First-principles data

With LAK on r²SCAN geometries, we obtain for an In atom (bonded to 5 O; 3.90 Å from the defect) at interstitial H (charge -1; as H on metal; nearest metals Ga at 1.7 Å, In at 2.0 Å, In at 2.4 Å, In at 3.2 Å and Ga at 3.4 Å) in InGaZnO4 (amorphous, low density, 4.75 g/cm³) (remark: such values missed their lab check, which had only other elements; a learned potential made the glass; usually not the lowest form at this charge) an indium-115 quadrupolar coupling C_Q of -180 MHz.
Calculations on the reaction O-H* + AlCl3 → O-AlCl2* + HCl (first ligand exchange) on α-cristobalite SiO2(101) with 4.9 single silanols per nm² (1.63 nm² cell) with transition-state theory on r²SCAN+rVV10 (remark: this method missed its lab check on barriers; a lower path may exist) yield a log10[k(100 °C)/s⁻¹], starting from the adsorbed state of 3.9, a log10[k(200 °C)/s⁻¹], starting from the adsorbed state of 5.6, a log10[k(300 °C)/s⁻¹], starting from the adsorbed state of 6.7 and a log10[k(400 °C)/s⁻¹], starting from the adsorbed state of 7.5.